compound	space group	case	functional	remark	result
monoclinic ZrO<sub>2</sub>(010) sandwiched between TiN(001) electrodes with an excess of 5.5 O atoms/nm²	-	O atom (bonded to 1 Mg at 1.99 Å and 2 Zr at 2.00 to 2.05 Å; bonded to the added Mg; 4.2 Å into the monoclinic ZrO2(010) from the electrode's outer plane) at Mg on Zr's site (3.2 Å into the monoclinic ZrO2(010) from the electrode's outer plane) in a stack	PBEsol ΔSCF on r2SCAN geometries	atoms' shifts narrowly missed their lab check; one small model of the interface; includes a wider rearrangement of the stack; the shift's zero is unsure by a few tenths of an eV	O 1s binding energy shift referenced to the average in defect-free monoclinic ZrO<sub>2</sub>(010) at 3–5.5 Å from the metal -0.63 eV; initial-state contribution to the O 1s core-level shift relative to the average line 3 to 5.5 Å from the metal in defect-free monoclinic ZrO<sub>2</sub>(010) -0.80 eV; final-state contribution to the O 1s core-level shift relative to the average line 3 to 5.5 Å from the metal in defect-free monoclinic ZrO<sub>2</sub>(010) 0.17 eV
amorphous ternary oxide containing indium and gallium in a mole ratio of 1 to 2	-	O atom (bonded to 1 In and 2 Ga at 1.87 to 2.22 Å), defect-free, quenched sample 3	DFT-r2SCAN	such values missed their lab check; a learned potential made the glass	¹⁷O quadrupole coupling constant (C_Q) 4.08 MHz; asymmetry parameter of the nuclear quadrupole interaction 0.33
hexagonal La2O3	P-3m1	vacancy of O next to interstitial H, charge -3, spin 1, on the O site with 4 La at a mean 2.39 Å, about C3v symmetry, nucleus: La with 7 O at 2.36 to 2.87 Å and 1 H at 2.38 Å, 3.76 Å from the atom with the most spin	DFT-HSE06	hardly checked against measurements for such a metal; not fully relaxed; the orbital term is left out, and may be large; the isotropic part lacks core polarization	smallest-magnitude principal value of the ¹³⁹La hyperfine tensor -7.84 MHz; ¹³⁹La A-tensor principal component (intermediate in magnitude) -7.84 MHz; largest-magnitude principal value of the ¹³⁹La hyperfine tensor -8.89 MHz
hydroxyl-covered monoclinic HfO<sub>2</sub>(-111) with OH densities of 2.3 nm⁻² (terminal) and 2.3 nm⁻² (bridging)	-	Ru atom (in a molecule with no bond to the surface; bonded to 10 C) of intact adsorbed Ru(EtCp)2, coverage 0.76 per nm²	r2SCAN+rVV10	-	length of the shortest ruthenium–carbon bond 2.16 angstrom; longest Ru–C bond length 2.19 angstrom; z − z(top heavy atom of the adsorbate-free surface) 3.2 angstrom
Ti<sub>5</sub>Si<sub>3</sub>	P6<sub>3</sub>/mcm, #193	Ir diffusion by exchange with a vacancy, on Ti's site, paired with a vacancy of Ti	DFT-r2SCAN	not checked against measurements; activation energies built on it missed their lab check	migration barrier E<sub>m</sub> (∥ [001]) 3.01 eV; upper bound on the barrier to 3D long-range migration, E<sub>m</sub> 3.48 eV; maximum saddle-point energy of the dopant-moving jumps, with the lowest dopant–vacancy pair as zero 2.67 eV
α-cristobalite SiO2(101) with 2.4 OSiMe3 and 2.4 OH per nm²	-	band of the antisymmetric C-H stretch of CH3 bonded to Si (5 modes per cell) at the reacting site after the step O-H* + HfCl4 → O-HfCl3* + HCl, 1.6 nm² cell	DFT-PBEsol	not checked against measurements; one of several forms of this termination; the product may have lower forms; rough, from few k-points	integrated IR absorption intensity per cell, summed over both in-plane polarisations 22 km/mol
β-Si<sub>3</sub>N<sub>4</sub>(10-10) with 4.5 NH<sub>2</sub> per nm² and 4.5 NH per nm², after exchanging 4.5 NH<sub>2</sub> per nm² for Br	-	1.32 nm² cell	r2SCAN+rVV10	-	number of cleaved back bonds in the supercell 0
(2×1)-reconstructed silicon (100) surface with one hydrogen atom bonded to each dimer atom	-	recoil ejection of SiH from the surface, kick 50° from the outward normal at a random open azimuth to the group SiH as a whole, which has 3 Si-Si bonds to the surface and whose Si lies 1.39 Å below the highest atom, 1.18 nm² cell at 0 K	r2SCAN+rVV10 on r2SCAN geometries	the same calculation in r2SCAN missed its lab check on differences between elements' cohesive energies	frozen-fragment dissociation energy for loss of neutral SiH 7.25 eV
ZrSSe (Se-Zr-S from the bottom) on PtSe<sub>2</sub> bilayer midway between AbC AbC and AbC BcA stacking	-	sites lettered from the bottom, anions in capitals, strained to a common lattice	r2SCAN+rVV10	not checked against measurements	E<sub>rel</sub> (reference: AbC AbC stacking) 28.74 meV per unit cell; van der Waals gap (distance between facing atomic planes) 3.216 angstrom; electrostatic potential jump from the vacuum below to the vacuum above 14.0 mV
Pt_Zr substitutional defect in amorphous Ru<sub>50</sub>Zr<sub>50</sub>	-	mean over sites	PBEsol on r2SCAN geometries	not checked against measurements; a learned potential made the glass; only 1 site gave a value	energy of substitution with Pt and Zr chemical potentials taken from the bulk elements 0.55 eV
zinc-blende GaP	F-43m, #216	substitutional Rh impurity at the Ga site (Rh<sub>Ga</sub>), in its lowest form at each charge	DFT-r2SCAN	the spin is unsure; not checked against measurements	relaxation volume in charge state -1 with the Fermi level at the valence band maximum -2.6 Å³; Ω<sub>rel</sub> for q = -1 with E<sub>F</sub> at the conduction-band minimum 0.4 Å³; strain derivative of the defect formation energy, dE_f/dε, for biaxial tension in the (001) plane, q = -1, E<sub>F</sub> at the VBM 17 meV/%; dE_f/dε (uniaxial stress ∥ [110], tensile ε > 0, q = -1, E<sub>F</sub> = E<sub>VBM</sub>) 8 meV/%
amorphous-phase GeSe<sub>2</sub>	-	one HCl molecule, at one cell's bottleneck, centred 2.49 Å from the nearest atom of the undisturbed glass, closest contact H to Se 2.13 Å, at the transition state	r2SCAN+rVV10	a learned potential made the glass; one of the path's saddles is unconfirmed, so the barrier may be too low	highest harmonic normal-mode frequency of the gas species with the glass network fixed 2220 1/cm; ω<sub>harm</sub> of the guest (2nd highest mode, fixed host) 570 1/cm; 3rd highest harmonic frequency from the guest-only partial Hessian 530 1/cm; 4th highest harmonic frequency of the guest (host atoms fixed) 200 1/cm; 5th highest harmonic frequency of the guest (host atoms fixed) 140 1/cm
gas-phase ion-pair formation e⁻ + BMe3(OMe2) → BMe2(OMe2)⁺ + CH3⁻ + e⁻	-	-	PBE0-D3(BJ)//ωB97X-D3(BJ)	not checked against measurements	E<sub>th</sub> (thermochemical, 0 K) 8.39 eV
phosphorus occupying an indium lattice site near the interface of Al<sub>2</sub>O<sub>3</sub> on In-terminated InP(001)	-	0.9 Å into the InP from interface 1, the upper cation-terminated (001) face of InP against Al2O3, at a site bonded to 2 O + 2 P, Fermi level at the VBM of InP, against black P and tetragonal In	HISS	one site in one model; a hybrid's energy for a metal is a doubtful reference; not checked against measurements	E<sub>f</sub> (q = +2) -1.74 eV
gas-phase dissociative electron attachment e⁻ + V(NHMe)4 → V(NHMe)3 + NHMe⁻	-	-	B2GP-PLYP-D3(BJ)//ωB97X-D3(BJ)	not checked against measurements	E<sub>th</sub> (thermochemical, 0 K) 3.07 eV
isolated Al adatom at an Mg-alloyed A-type step edge on Al(111) (Mg in alternate edge sites)	-	-	r2SCAN+rVV10	this method missed its lab check on metal adatoms; the adatom is metastable, as it's lower once it enters or rearranges the surface; the added element's arrangement is assumed	adatom binding energy at the foot of the step, relative to the free atom (negative if bound) -3.549 eV
amorphous In-Zn oxide (In:Zn = 1:1)	-	O atom (bonded to 4 In; 2.95 Å from the defect) at an O vacancy holding two H (charge 0; as two H on metals; the missing O was bonded to 2 In and 2 Zn; nearest metals Zn at 2.0 Å, In at 2.1 Å, Zn at 2.5 Å, In at 2.7 Å and In at 3.4 Å)	HSE06 on r2SCAN geometries	such values missed their lab check; a learned potential made the glass; the structure isn't a minimum in HSE06	¹⁷O quadrupole coupling constant (C_Q) -1.92 MHz
rutile GeO<sub>2</sub> (P42/mnm) containing 7.5×10²⁰ cm⁻³ substitutional H on O sites (1.04% site fraction)	-	periodic array of neutral dopants, at the undoped r2SCAN lattice, no spin-orbit coupling	LAK on r2SCAN geometries	not checked against measurements	change in VBM energy due to doping, with the host atom cores as reference -0.029 eV; valence-band-edge spectral weight after doping 96 %; H contribution to the valence band maximum 0.0 %; shift of the conduction band minimum on doping, referenced to the host atomic cores 0.093 eV; unfolded spectral weight of the conduction band minimum 98 %; fraction of the conduction band edge state on hydrogen 0.7 %
α-Al2O3	R-3c	Y on Al's site next to a vacancy of O, charge -1, spin 1/2, about C1 symmetry, nucleus: Al with 5 O at 1.88 to 2.07 Å, 2.87 Å from the atom with the most spin	PBEsol on HSE06 geometries	the isotropic part lacks core polarization	isotropic ²⁷Al HFCC 407 MHz; ²⁷Al anisotropic hyperfine constant b (A∥ = a + 2b) 13.3 MHz
bare Rh(111)	-	Br atom (bonded to Si) of intact adsorbed SiBr4, coverage 1.01 per nm²	r2SCAN ΔSCF on r2SCAN+rVV10 geometries	its lab check passed, but had no case like this; at best metastable, as a reacted form is lower; a charge-transfer final state, so the main line may lie higher	Br 3d5/2 binding energy (referenced to the Fermi level, calibrated to one measured line) 70.30 eV
atomic H adsorbed on Al/Ir-terminated IrAl(110) precovered with 2.9 PF3 per nm²	-	1.02 nm² cell	RPBE//rev-vdW-DF2	the same calculation in rev-vdW-DF2 missed its lab check on clean surfaces	energy of formation from H<sub>2</sub>(g) -0.52 eV; change in adsorption energy relative to the clean surface (positive = weaker binding) 0.00 eV
Pd<sub>2</sub>Al<sub>3</sub>	P-3m1, #164	freestanding [10-10]-oriented nanowire, 0.64 nm in diameter,, 15 atoms per repeat, as Al9Pd6	PBEsol on rescaled r2SCAN geometries	this method missed its lab check on elements' work functions; partly reconstructed from the ideal cut	workfunction ϕ 4.28 eV
α-AlF3(01-12) at its fivefold site	-	ligand transfer F* + AlH(CH3)2 → H* + AlF(CH3)2, which hands H to a top Al atom (originally bonded to 5 F), 1.92 nm² cell	r2SCAN+rVV10	-	d_H-Al (new bond, product) 1.65 angstrom
amorphous ternary oxide containing indium and gallium in a mole ratio of 1 to 1	-	O atom (bonded to 1 In and 2 Ga; 3.51 Å from the defect) at an O vacancy with one H 2.6 Å away (charge -1; as H on metal; the missing O was bonded to 2 In and 1 Ga; the metals nearest to the vacant site are Ga at 1.6 Å, In at 1.9 Å, In at 2.0 Å, Ga at 3.6 Å and In at 3.7 Å)	LAK on r2SCAN geometries	such values missed their lab check; a learned potential made the glass; metals trap two of the electrons, and in HSE06 such forms are almost never as stable as charge +1	¹⁷O quadrupole coupling constant (C_Q) 4.97 MHz